Within DD-RSH-CAM, P on Sb's site in rhombohedral Sb2Te3 [R-3m] is found to have a minimum P–Te interatomic distance in charge state 0 of 2.60 Å and a displacement of P from the lattice site in charge state 0 of 0.15 Å.